DFT results

monoclinic SnGeO2 in Pc, ε_biax = +0.5% in the (010) plane | hybrid DFT (HSE06) | computed minimum direct energy gap: 2.770 eV | median energy of optical excitations: 5.598 eV
rhombohedral GaBPAs in R3m, ε_biax = +2.4% in the (0001) plane | evGW0@r2SCAN | computed minimum direct energy gap: 1.823 eV